Calculated properties

1. intermetallic MnPd7 in No. 225, neutral Pd vacancy (next to 12 Pd), 32-atom cell: PBEsol (remark: not the ground state) DOS within ~0.4 eV of EF 1.233 states/eV per atom, near-EF spin polarization 1.13 %, largest on-site spin moment 4.112 μ_B
2. rubidium calcium chloride (RbCaCl3) in No. 127, (100) surface plane, 3.7 Å film: PBEsol E_surf 0.3 J m-2
3. Ba4AsSe2 in No. 63, (110) surface plane, 8.7 Å film: HSE06 computed direct band gap 0.286 eV
4. barium strontium zinc arsenide BaSrZnAs2 in No. 36, neutral Sr-on-Ba antisite, 30-atom cell: HSE06 computed largest energy gap near the Fermi level 1.074 eV, computed gap between the highest occupied and lowest unoccupied levels 1.074 eV